Calculations on conduction electrons in Cd₃SiO₅ (P4/nmm) with HSE06 with spin–orbit coupling yield a Seebeck coefficient α for a doping density of 1e+18/cm³ at 900 K of -480 μV K⁻¹, a Seebeck coefficient α for a doping density of 1e+19/cm³ at 900 K of -286 μV K⁻¹ and a Seebeck coefficient α for a doping density of 1e+20/cm³ at 900 K of -116 μV K⁻¹.
Calculations on conduction electrons in simmonsite (Na₂LiAlF₆) with r2SCAN with spin–orbit coupling yield a Seebeck coefficient α for a doping density of 1e+18/cm³ at 900 K of -568 μV K⁻¹, a Seebeck coefficient α for a doping density of 1e+19/cm³ at 900 K of -371 μV K⁻¹ and a Seebeck coefficient α for a doping density of 1e+20/cm³ at 900 K of -184 μV K⁻¹.
With HSE06 with spin–orbit coupling, we obtain for holes in CoP3 (Im-3) a Seebeck coefficient α for a doping density of 1e+18/cm³ at 900 K of 61 μV K⁻¹, a Seebeck coefficient α for a doping density of 1e+19/cm³ at 900 K of 108 μV K⁻¹ and a Seebeck coefficient α for a doping density of 1e+20/cm³ at 900 K of 78 μV K⁻¹.
Calculations on conduction electrons in C₄H₉NaO₇ (P1̄) with HSE06 with spin–orbit coupling yield a Seebeck coefficient α for a doping density of 1e+18/cm³ at 900 K of -728 μV K⁻¹, a Seebeck coefficient α for a doping density of 1e+19/cm³ at 900 K of -529 μV K⁻¹, a Seebeck coefficient α for a doping density of 1e+20/cm³ at 900 K of -330 μV K⁻¹ and a Seebeck coefficient α for a doping density of 1e+21/cm³ at 900 K of -125 μV K⁻¹.
Calculations on valence-band holes in Mg₃ZnTe₄ (P4̄3m) with HSE06 with spin–orbit coupling yield a Seebeck coefficient α for a doping density of 1e+18/cm³ at 900 K of 676 μV K⁻¹, a Seebeck coefficient α for a doping density of 1e+19/cm³ at 900 K of 478 μV K⁻¹, a Seebeck coefficient α for a doping density of 1e+20/cm³ at 900 K of 284 μV K⁻¹ and a Seebeck coefficient α for a doping density of 1e+21/cm³ at 900 K of 120 μV K⁻¹.
Calculations on electrons in Zn4V2O9 (P21) with HSE06 yield a Seebeck coefficient α for a doping density of 1e+18/cm³ at 900 K of -726 μV K⁻¹, a Seebeck coefficient α for a doping density of 1e+19/cm³ at 900 K of -527 μV K⁻¹, a Seebeck coefficient α for a doping density of 1e+20/cm³ at 900 K of -328 μV K⁻¹ and a Seebeck coefficient α for a doping density of 1e+21/cm³ at 900 K of -127 μV K⁻¹.
With HSE06 with spin–orbit coupling, we obtain for electrons in CaBe2P2 (P-3m1) a Seebeck coefficient α for a doping density of 1e+18/cm³ at 900 K of -715 μV K⁻¹, a Seebeck coefficient α for a doping density of 1e+19/cm³ at 900 K of -519 μV K⁻¹, a Seebeck coefficient α for a doping density of 1e+20/cm³ at 900 K of -321 μV K⁻¹ and a Seebeck coefficient α for a doping density of 1e+21/cm³ at 900 K of -130 μV K⁻¹.
Calculations on valence-band holes in SrS (Pm3̄m) with HSE06 with spin–orbit coupling yield a Seebeck coefficient α for a doping density of 1e+18/cm³ at 900 K of 687 μV K⁻¹, a Seebeck coefficient α for a doping density of 1e+19/cm³ at 900 K of 489 μV K⁻¹, a Seebeck coefficient α for a doping density of 1e+20/cm³ at 900 K of 295 μV K⁻¹ and a Seebeck coefficient α for a doping density of 1e+21/cm³ at 900 K of 136 μV K⁻¹.